Calculated properties

compound  symmetry  case  method  remark  result
BiSbF7  P1  -  HSE06  -  calculated smallest direct gap 5.05 eV; calculated band-gap energy (incl. SOC) 4.44 eV; mass per unit volume 4.77 g/cm^3; decomposition energy (negative if stable) -3 meV per atom
Y$_5$Ru$_2$Rh$_2$  I4/mmm  (001)-oriented surface  r²SCAN  on (001), with the saddle 0.06 eV below the gas  DFT-r2SCAN reaction barrier for H$_2$ dissociation starting from the free molecule and clean surface 0 eV